Crystal; Method; Remark; Rate per path of descending the step by exchange (25 °C) [s⁻¹]; Rate per path of descending the step by exchange (100 °C) [s⁻¹]; Rate per path of descending the step by exchange (250 °C) [s⁻¹]; Rate per path of descending the step by exchange (400 °C) [s⁻¹]
one W adatom at the triangular-microfaceted B step of the Cu(111) surface; transition-state theory on PBEsol with r2SCAN+rVV10's prefactor; "the same calculation in r2SCAN+rVV10 missed its lab check on barriers; the adatom is metastable, as it's lower once it enters or rearranges the surface; functionals disagree on its spin; the prefactor is assumed, and may be tenfold off; only a scale, as the barrier is under 3 kT"; 2.3e+11; 3.1e+11; 4.3e+11; 5.2e+11
a single Zn adatom at an A step (with a square microfacet) of Al(111); transition-state theory on r2SCAN+rVV10; "this method missed its lab check on barriers; the prefactor is assumed, and may be tenfold off; only a scale, as the barrier is under 3 kT"; 9.6e+11; 1e+12; 1.2e+12; 1.2e+12